{"compound": "Zr2MoN3", "space_group": "C2/m", "system": "neutral N vacancy (site 2 of 4), 36-atom cell", "method": "r²SCAN", "average displacement of first-nearest-neighbor atoms away from the defect site [Å]": 0.015, "greatest distance moved by any host atom [Å]": 0.082}
{"compound": "In2Al2AsSb3", "space_group": "#6", "system": "neutral In vacancy (next to 4 Sb), 32-atom cell", "method": "r²SCAN", "average displacement of first-nearest-neighbor atoms away from the defect site [Å]": -0.386, "greatest distance moved by any host atom [Å]": 0.516}
{"compound": "Sr2Cu4Ga3Sn", "space_group": "#115", "system": "neutral Ga vacancy (4-fold site), 30-atom cell", "method": "r²SCAN", "average displacement of first-nearest-neighbor atoms away from the defect site [Å]": 0.141, "greatest distance moved by any host atom [Å]": 0.186}
{"compound": "Pb5S2Se2Te", "space_group": "#8", "system": "neutral Se vacancy (site 2 of 2), 30-atom cell", "method": "r²SCAN", "average displacement of first-nearest-neighbor atoms away from the defect site [Å]": -0.112, "greatest distance moved by any host atom [Å]": 0.324}
{"compound": "Lu5Ga3O", "space_group": "Fmmm", "system": "neutral Ga vacancy (14-fold site), 36-atom cell", "method": "r²SCAN", "average displacement of first-nearest-neighbor atoms away from the defect site [Å]": 0.037, "greatest distance moved by any host atom [Å]": 0.133}
{"compound": "LuAlSi", "space_group": "Cmcm", "system": "neutral Si vacancy, 36-atom cell", "method": "r²SCAN", "average displacement of first-nearest-neighbor atoms away from the defect site [Å]": -0.020, "greatest distance moved by any host atom [Å]": 0.057}
{"compound": "In3Ga3AlAs7", "space_group": "#1", "system": "neutral As on the Ga site (site 2 of 3), 28-atom cell", "method": "r²SCAN", "average displacement of first-nearest-neighbor atoms away from the defect site [Å]": 0.127, "greatest distance moved by any host atom [Å]": 0.176}
{"compound": "NbWSi2C4", "space_group": "#156", "system": "neutral W vacancy, 32-atom cell", "method": "r²SCAN", "average displacement of first-nearest-neighbor atoms away from the defect site [Å]": 0.111, "greatest distance moved by any host atom [Å]": 0.146}
{"compound": "Cd2Zn2SeTe3", "space_group": "#6", "system": "neutral Cd vacancy (next to 2 Se and 2 Te), 32-atom cell", "method": "r²SCAN", "average displacement of first-nearest-neighbor atoms away from the defect site [Å]": -0.190, "greatest distance moved by any host atom [Å]": 0.274}
{"compound": "Mn4Co3Ni", "space_group": "#123", "system": "neutral Co on the Mn site (next to 4 Co and 4 Ni), 32-atom cell", "method": "r²SCAN", "average displacement of first-nearest-neighbor atoms away from the defect site [Å]": -0.054, "greatest distance moved by any host atom [Å]": 0.072}
{"compound": "Co2NiCu5", "space_group": "#25", "system": "neutral Ni vacancy, 32-atom cell", "method": "GGA-PBEsol", "average displacement of first-nearest-neighbor atoms away from the defect site [Å]": -0.017, "greatest distance moved by any host atom [Å]": 0.032}
{"compound": "TaNi3", "space_group": "Pm-3n", "system": "neutral Ta-on-Ni antisite, 32-atom cell", "method": "r²SCAN", "average displacement of first-nearest-neighbor atoms away from the defect site [Å]": 0.007, "greatest distance moved by any host atom [Å]": 0.164}